Computed values

## N DB with three Ga back bonds near the HfO2/(0001) GaN interface, 1.2 Å into the GaN from interface 2, the N face, (000-1), of GaN against HfO2, total charge +1, reaction: among the atoms of N-H + H on an anion, a step that breaks N-H and O-H and forms N-H and O-H
HSE06 results
remark: one path at one site in one model; not checked against measurements
EFS − EIS: 0.00 eV

## vacant O site near the boundary between non-crystalline HfO2 and non-crystalline SiO2 (model 2), 1.2 Å into the amorphous SiO2 from interface 1, total charge 0, reaction: Si-Si + HF → Si-F + H-Si
HSE06 results
remark: one path at one site in one model; an end point may not be fully relaxed; may include a change elsewhere in the stack; the reactants have a lower arrangement; the products have a lower arrangement; not checked against measurements
EFS − EIS: -0.27 eV

## threefold-coordinated Si atom with one dangling bond and three Si neighbours, near the interface between HfO2 and Si(001), 0.7 Å into the Si from interface 2, the lower (001) face of Si against HfO2, total charge 0, reaction: Si-H + NH3 → Si-NH2 + H2
HISS results
remark: one path at one site in one model; an end point may not be fully relaxed; the products have a lower arrangement; not checked against measurements
EFS − EIS: -0.06 eV

## dangling bond of N3≡Ga• type near the SiO2 interface with both polar faces of Al0.25Ga0.75N, 0.6 Å into the Al0.25Ga0.75N from interface 1, the metal face, (0001), of Al0.25Ga0.75N against SiO2, total charge 0, reaction: Ga-H + H′2 → Ga-H′ + HH′
r²SCAN+rVV10 results
remark: one path at one site in one model; not checked against measurements
EFS − EIS: 0.00 eV

## a Ga dangling bond (backed by three N) near the interface of SiO2 on the polar faces of GaN, 0.7 Å into the GaN from interface 1, the Ga face, (0001), of GaN against SiO2, total charge 0, reaction: among the atoms of Ga-F + H2O, a step that breaks Ga-O, Ga-F and O-H and forms Ga-O, Ga-O and F-H
HSE06 results
remark: one path at one site in one model; an end point may not be fully relaxed; may include a change elsewhere in the stack; not checked against measurements
EFS − EIS: 1.39 eV

## a Si dangling bond (backed by two Si and one Ge) near the interface of SiO2 on Si0.75Ge0.25(110) strained to Si, 0.8 Å into the Si0.75Ge0.25 from interface 2, total charge +1, reaction: Si-H + H in a bond of the channel → bare Si + H2
HSE06 results
remark: one path at one site in one model; an end point may not be fully relaxed; the path dips below its end; the reactants have a lower arrangement; this method missed its lab check
EFS − EIS: 0.17 eV

## O vacancy near the interface of SiO2 on the (0001) and (000-1) faces of 4H-SiC, 2.6 Å into the amorphous SiO2 from interface 2, the C face, (000-1), of 4H-SiC against SiO2, total charge 0, reaction: Si-Si + H2O → Si-OH + H-Si
HISS results
remark: one path at one site in one model; an end point may not be fully relaxed; the reactants have a lower arrangement; not checked against measurements
EFS − EIS: -2.51 eV

## regular Si-N bond near the interface of Si3N4 on Si(001), 0.5 Å into the Si from interface 1, total charge 0, reaction: among the atoms of Si-N + HF, a step that breaks F-H and forms Si-F and N-H
r²SCAN+rVV10 results
remark: one path at one site in one model; not checked against measurements
EFS − EIS: -0.13 eV